Simulation summary

With r²SCAN, we obtain for Sc3InN4 in C2/m (C2/m order with 42% unlike pairs) a computed band gap of 1.36 eV.